DFT results

Calculations on Mg5ZnSSe5 in R3 with PET-OMAD-S (machine-learned potential) yield a volume of 24.9 A^3/atom.